At the optB88-vdW level, a (110)-oriented ordered Hf0.5Ti0.5O2 surface (space group I4_1md, no. 109) (t_film = 9.4 Å) (remark: doubtful: it includes the strain energy of another functional's geometry) shows a surface energy of 1.24 J/m².
According to GGA-PBE, a (11-20)-oriented Al3CuAg surface (space group P3m1, no. 156) (t_film = 8.4 Å) (remark: doubtful: it includes the strain energy of another functional's geometry) has a surface energy of 0.73 J/m².